Sb₃Sc₁₀Sn₃ (P6̄2m) by r²SCAN+rVV10 → B0 81 GPa
CeNi₃Zn₂ (P6/mmm) by r2SCAN (remark: the magnetic order is undecided) → largest site-resolved magnetic moment 0.86 μB, volume magnetization μ0M 0.00 T, spin polarization ratio at the Fermi energy (absolute value) 0.00 %
Ti2Ge3Si (C2221), interstitial Ar by r2SCAN (remark: with one Ge atom pushed out of its site, with the framework broken) → Eb of one added Ar atom -8.47 eV
Ag₂In₂S₅Zn (Cm), point defect P_S by r²SCAN, against HSE06's band edges → acceptor ionisation energy (EA − EV) 0.76 eV, ionization energy of the deepest defect level, measured from the nearer band edge 0.49 eV, defect-related photoluminescence (PL) peak energy 0.58 eV, classical capture barrier height in the configuration coordinate diagram 0.48 eV
InSc₂Se (P6₃/mmc) by r²SCAN+rVV10 → B0 77 GPa
Co₇Fe (Fm3̄m), (1 1 1) surface plane by RPBE → ΔE_H (RPBE) -0.49 eV, ΔE_O (RPBE) -0.13 eV, RPBE adsorption energy difference E_ads(H) − E_ads(O) -0.36 eV
NaSr3Zr4(AsO4)8 (P1) by r²SCANh → volume per atom 15 Å³ per atom
CoIn₄La (Cmcm) by r2SCAN → shear modulus of elasticity 34 GPa, Young's modulus 87 GPa